HSE06 on r²SCAN geometries gives a Ga atom (neighbours O at 1.83, 1.85, 1.88 and 1.90 Å; nearest metal Ga at 3.05 Å; 4.72 Å from the defect) at an O vacancy (charge +1; the missing O was bonded to 3 Ga; nearest metals Ga at 1.7 Å, Ga at 1.9 Å, Ga at 2.3 Å, In at 3.5 Å and Ga at 3.7 Å) in amorphous ternary oxide containing indium and gallium in a mole ratio of 1 to 5 (remark: a learned potential made the glass; this form is never the stable one in HSE06) a Ns↑ − Ns↓ in the atom's PAW sphere of 0.002 electrons, a p component of the local spin magnetization in the PAW sphere of 0.003 electrons and a d-projected spin population within the atomic PAW sphere of 0.001 electrons.
rev-vdW-DF2 gives N on S's site beside N on S's site in the same plane in free-standing monolayer 2H-WS2 (remark: not checked against measurements) an association energy (neutral pair from neutral constituents, positive if bound) of 0.29 eV.
RPBE//r²SCAN+rVV10 predicts that the reaction Ga(TMEDA)* + 3 F* → Ga vacancy + GaF3(TMEDA)(g) (TMEDA = tetramethylethylenediamine) at a top Ga atom (originally bonded to 3 F and 2 O) on surface-fluorinated β-Ga₂O₃(010), 11.6 F nm⁻² (1.37 nm² cell) (remark: not checked against measurements; the surface is metastable, as it has a lower form) has an etch product desorption energy of 1.17 eV.
PBEsol ΔSCF on r²SCAN+rVV10 geometries gives a surface O atom (bonded to Si, and to Hf of the adsorbate; 0.3 Å below the adsorbate-free surface's top heavy atom) beside the adsorbed product of the step O-HfCl3* + tBuOH → O-HfCl2(OtBu)* + HCl (earlier: HfCl4 binds at O-H and loses Cl as HCl) on silanol-terminated SiO₂ (α-cristobalite, (101) face) with 4.9 single ≡Si–OH sites per nm² (coverage 0.61 per nm²) (remark: its lab check passed, but had no case like this; the product may have lower forms) an O 1s core-level binding energy (CLBE, from the surface's pre-adsorption vacuum level, aligned to one measured peak) of 537.13 eV and an O 1s BE shift from the substrate signal of -0.81 eV.
HISS predicts that a vacant O site with NH introduced, near the interface of amorphous SiO₂ on amorphous InGaZnO₄ (1.3 Å into the amorphous InGaZnO4 from interface 1) (remark: one site in one model; not checked against measurements) has an energy released on binding a free NH radical (positive if bound), charge 0 throughout of 5.12 eV and an energy needed to detach the bound NH as a free radical when the Fermi level lies at the conduction band minimum (CBM) of amorphous InGaZnO₄ of 5.12 eV.
r²SCAN+rVV10 gives the reaction H* + H* → H2(g) (recombinative desorption) at facing atoms of two dimer rows (Ge-H and Ge-H) on otherwise uncovered silicon (001) surface with 2×1 periodicity (2.36 nm² cell) (remark: a bare dimer is flat rather than buckled in some state; a state with two lone dangling bonds may have a lower, spin-polarized form) a change in zero-point energy on reaction to the separated products of -0.14 eV.
RPBE//rev-vdW-DF2 predicts that PtCl₂(CO)₂ adsorbed on Si-terminated PtSi(011) (axes b < a < c) (remark: the same calculation in rev-vdW-DF2 missed its lab check; a pose with a barely broken bond is lower; some starts fell apart, so it may be short-lived) has an adsorption energy E_ads (negative = bound) of -0.18 eV and an energy of formation from Pt(s), CH₄(g), H₂O(g), HCl(g) and H₂(g) of 4.01 eV.
harmonic transition-state theory on optB88-vdW//rev-vdW-DF2 gives Ti(NH₃)Br₃(ad) → Ti(HBr)(NH₂)Br₂(ad) on TiN(100) (N/Ti-terminated) (remark: the same calculation in rev-vdW-DF2 missed its lab check on barriers; further bonds break past the saddle) a log10(k1/s⁻¹), forward step, T = 200 °C of -5.1, a log10(k1/s⁻¹), forward step, T = 300 °C of -1.9, a log10(k1/s⁻¹), forward step, T = 400 °C of 0.3 and a log10 of the reverse rate coefficient in s⁻¹ at 300 °C of 7.9.
optB88-vdW//rev-vdW-DF2 gives an adlayer of atomic H on Ni-terminated δ-Ni₂Si(100) (axes b < a < c) (1.05 nm² cell) (remark: not checked against measurements; at best metastable in rev-vdW-DF2) a mean reaction energy per adsorbate for forming the adlayer from H₂(g), at 15.3 nm⁻² of -0.06 eV.
HISS predicts that C on O's site next to interstitial H in monoclinic HfO2 (P21/c) (on the O site with 3 Hf neighbours at a mean 2.08 Å, net spin 0 μB at charge +1 and 1 μB at charge 0) (remark: it has rearranged away from the named sites; a lower electronic state was found; one charge is never the lowest (negative U); the carrier changes its orbital on the way; one vibration describes it poorly; from an extrapolated curve; such barriers missed their lab check, and real ones can be far lower) has a classical thermal barrier for electron capture from the 1D configuration-coordinate model, starting charge state +1 of 0.18 eV and a nonradiative electron capture barrier in the Marcus approximation, charge state +1 before capture of 0.01 eV.
HSE06 + Boltzmann transport with a constant relaxation time gives hexagonal HgPdLa (P6̄2m, no. 189) (r2SCAN structure) (remark: the same calculation in r2SCAN missed its lab check on Hall coefficients for a constant mean free path) an ordinary Hall effect (OHE) coefficient in a weak a-axis magnetic field at 295 K (negative for electrons) of -2.02 ×10⁻¹⁰ m³/C, an ordinary weak-field Hall coefficient at 295 K with the field along the c axis (negative for electron-like carriers) of -3.57 ×10⁻¹⁰ m³/C and a 295 K ordinary Hall coeff. (low field, avg. over directions, − for electrons, + for holes) of -2.54 ×10⁻¹⁰ m³/C.
HSE06 + Boltzmann transport with a constant mean free path gives CaAuCd (Pnma) (r2SCAN structure, axes b < a < c) (remark: the same calculation in r2SCAN missed its lab check) a 1/(e·abs(mean RH)) at 295 K of 7.23 ×10²² cm⁻³ and a μH/λ at 295 K (mean free path λ in nm) of 0.530 cm2/V·s.
r²SCAN with semicore states gives an O atom (bonded to 1 Ga and 3 Zn at 1.83 to 2.15 Å) in a-InGaZnO₄ (cooling rate 270 K/ps) (defect-free, quenched sample 8) (remark: such values missed their lab check; a learned potential made the glass) an oxygen-17 quadrupolar coupling C_Q of -3.17 MHz.
r2SCAN gives the Σ27 (115)[1-10] symmetric tilt grain boundary in fcc Cu (remark: not checked against measurements; may depend on the cell's size) a work of separation, W_sep of 3.08 J/m^2.
harmonic transition-state theory on optB88-vdW//rev-vdW-DF2 gives splitting of CH₃NH₂* into CH₃* + NH₂* on the mixed cobalt/silicon-terminated CoSi₂(110) surface (remark: the same calculation in rev-vdW-DF2 missed its lab check on barriers) a log10(k1/s⁻¹), forward step, T = 200 °C of -6.8, a log10(k1/s⁻¹), forward step, T = 300 °C of -3.4, a log10(k1/s⁻¹), forward step, T = 400 °C of -0.9, a log10 kb (s⁻¹ per site, unit coverages) at 300 °C of -10.3 and a log₁₀ of the surface reaction probability per collision from the gas phase at 300 °C of -10.0.
HSE06 on r²SCAN+rVV10 geometries gives zinc and molybdenum co-doped GaN, rocksalt phase, at 6.25% and 2.08% of the cation sites, respectively (stress-free, one quasi-random Ga44Zn3MoN48 cell) (remark: the same calculation in r2SCAN+rVV10 missed its lab check) a total energy relative to the wurtzite structure of 883.3 meV per formula unit.
r2SCAN predicts that an O atom (bonded to 2 In and 2 Zn at 2.00 to 2.23 Å) in amorphous ternary oxide containing indium and zinc in a mole ratio of 1 to 5 (defect-free, quenched sample 1) (remark: such values missed their lab check; a learned potential made the glass) has an oxygen-17 quadrupolar coupling C_Q of -1.53 MHz and an electric field gradient asymmetry parameter of 0.69.
r²SCAN+rVV10 gives the reaction O-H* + Hf(NMe2)4 → O-Hf(NMe2)3* + HNMe2 (first ligand exchange) on GaAs(110) surface terminated by one OH per top-layer Ga and one H per top-layer As (1.35 nm² cell) (remark: not checked against measurements) an E_ads of the unreacted molecule (negative = bound) of -1.28 eV, a reaction energy from separated reactants to separated products of -1.38 eV, a reaction energy from separated reactants to adsorbed products, before desorption of -2.07 eV and a desorption energy of the gaseous product of 0.69 eV.
ωB97M-V/SMD//B3LYP-D4 predicts that the breaking of the Sn-O bond in a cluster model of SnO₂, Sn(OH)₃-OSn(OH)₃, on reaction with HF₂⁻ in the aqueous phase (1 further explicit water, etchant at 1 mol/L, a path on which the metal first binds the new group) (remark: this method missed its lab check; the change with temperature is unreliable; the metal has fewer neighbors than in many solids, so may react far more easily than its film; the metal may hold too few waters; with so few waters the separated reactants lie too high, so the etchant seems too reactive; ωB97M-V's barriers on metals are below measured ones; forms with a further bridge, which can be much lower, were left out) has an activation free energy at 80 °C (largest rise from the reactants or any earlier minimum) of 45.3 kJ/mol and a log10 of the pseudo-first-order Eyring rate constant per bond in s⁻¹ at 80 °C and 1 mol/L etchant of 6.2.
HSE06 on r²SCAN+rVV10 geometries predicts that the 180° domain wall on (010) in polar orthorhombic (Pca21) Hf0.5Zr0.5O2 (with the tetragonal pattern reversed and the polar layers in register, which is locally Pbca, cations ordered in planes that alternate along c, at -3% biaxial strain across the polar axis) (remark: not checked against measurements) has a domain wall formation energy per unit area of -71.3 mJ/m² and a barrier for rigid one-step wall motion, O staying in its cation tetrahedron of 376.5 mJ/m².
optB88-vdW//rev-vdW-DF2 gives the conversion of adsorbed Mo(NH)F₄ to adsorbed Mo(HF)NF₃ on Mo/N-terminated β-Mo₂N(001) (remark: the same calculation in rev-vdW-DF2 missed its lab check) an ETS − EIS, with the adsorbed reactant as initial state of 1.22 eV.
r2SCAN gives H_i defect in amorphous In-Ga-Zn oxide, cation ratio In:Ga:Zn = 10:1:1 (charge -1, with H bonded to In at 1.89 Å, In at 1.95 Å, In at 2.44 Å, and 2.43 Å from the nearest O) (remark: a learned potential made the glass; this method's wavenumbers just missed their lab check) a frequency of the highest harmonic H mode of 1556 cm⁻¹ and a net charge on H by Bader partitioning of -0.48 e.
r2SCAN gives Al on Si's site next to Au on Si's site in diamond cubic Si (Fd-3m) (net spin 1 μB at charge -1 and 0 μB at charge -2) (remark: one charge would lose its carrier to a band; such energies were too low in their lab check) an Eem for hole capture at q = -2 (vertical, if radiative) of 0.74 eV.
ωB97M-V//ωB97X-D3(BJ) predicts that the gas-phase electron–OAc collision process yielding the CH₃CO⁺ fragment ion, a neutral O atom and 2 free electrons (parent molecule: the neutral radical of the acetato ligand) (remark: not checked against measurements) has a 0 K thermochemical threshold energy of 11.28 eV.
LAK + Landauer transport predicts that B replacing Si at a (101) twin boundary in NiSi (MnP-type) (1.98 solute atoms per nm²) (remark: the same calculation in r2SCAN missed its lab check on pure metals' clean boundaries; a lower structure may exist; may not be converged) has an excess specific resistance relative to the clean boundary of 0.33 fΩ m², an area-normalized resistance of 2.08 fΩ m², an average probability of electron reflection of 56.3 % and an area-normalized Landauer conductance of 0.2702 ×10¹⁵ S/m².
r²SCAN+rVV10//rev-vdW-DF2 predicts that solid Ga(dmae)2Cl (molecular crystal, space group Pna21, 4 formula units per primitive cell, an ordered model of a disordered crystal) (remark: the same calculation in rev-vdW-DF2 missed its lab check on differences between like compounds; melting and decomposition are ignored) has a log₁₀[p_vap(25 °C)/Pa] of -3.1, a log₁₀[p_vap(75 °C)/Pa] of -0.4, a log₁₀[p_vap(125 °C)/Pa] of 1.6, a log₁₀[p_vap(175 °C)/Pa] of 3.2 and a solid–vapour equilibrium temperature at 1 Torr of 413 K.
transition-state theory on PBEsol with r²SCAN+rVV10's prefactor gives a single Ru adatom on W(110) with Mg in a quarter of its top layer (remark: not checked against measurements; the added element's arrangement is assumed; the prefactor is assumed, and may be tenfold off) a site-exchange rate per path with a top-layer atom, 25 °C of 6.9e-22 s⁻¹, a site-exchange rate per path with a top-layer atom, 100 °C of 4.2e-15 s⁻¹, a site-exchange rate per path with a top-layer atom, 250 °C of 2.2e-07 s⁻¹ and a site-exchange rate per path with a top-layer atom, 400 °C of 0.0043 s⁻¹.
r2SCAN gives wurtzite Al0.75Sc0.25N with B on 8.33% of the cation sites ((0001) film at +2% biaxial strain, one quasi-random Al32Sc12B4N48 cell) (remark: the same calculation in r2SCAN+rVV10 missed its lab check) an electromechanical coupling coefficient k_t² of 24.1 %.
optB88-vdW//rev-vdW-DF2 gives Rh(acac)(cod) adsorbed on Rh(111) (acac: acetylacetonate, cod: 1,5-cyclooctadiene) (remark: the same calculation in rev-vdW-DF2 missed its lab check on binding energies) an adsorption Gibbs free energy ΔG_ads(T, p) at T = 200 °C and p = 10 Pa, harmonic approximation of -1.21 eV, an adsorption Gibbs free energy ΔG_ads(T, p) at T = 300 °C and p = 10 Pa, harmonic approximation of -0.88 eV and an adsorption Gibbs free energy ΔG_ads(T, p) at T = 400 °C and p = 10 Pa, harmonic approximation of -0.55 eV.
PBEsol predicts that randomly placed Si atoms on Co sites in Co (P63/mmc) (12.0 per 100 lattice sites, begun with parallel moments) has an approximate relative contribution of cobalt to the PDOS at EF of 99 % and an approximate relative contribution of silicon to the PDOS at EF of 1 %.
DLPNO-CCSD(T)/CBS//B3LYP-D4 plus ωB97M-V/SMD solvation gives Hf-N cleavage by F⁻(aq) in Hf(OH)₃-NH₂ (oxidized Hf nitride surface, cluster model) (3 further explicit waters, etchant at 1 mol/L, a path on which the metal first binds the new group) (remark: this method missed its lab check; includes the metal's uptake of water; the metal may hold too few waters) a Gibbs free energy of the reactant complex relative to the separated reactants at 25 °C of -87.4 kJ/mol, a G_rel of the 1st TS (forming Hf–F bond, 25 °C, zero at separated reactants) of -56.1 kJ/mol, a Gibbs free energy of the intermediate (bond intact, new non-water ligand on the metal) relative to the separated reactants at 25 °C of -128.7 kJ/mol, a Gibbs free energy of TS2 (Hf–N bond cleavage) relative to the separated reactants at 25 °C of -80.0 kJ/mol and a relative Gibbs energy of the post-reaction complex (25 °C, separated reactants as zero) of -107.2 kJ/mol.
RPBE//rev-vdW-DF2 gives Al(CH₃)₃F_ads → Al(CH₃)₃_ads + F_ads on aluminum-terminated Al₃Ta(110) (remark: this method puts whole depositions too far uphill) a reaction energy for separately adsorbed reactants and products of 0.19 eV.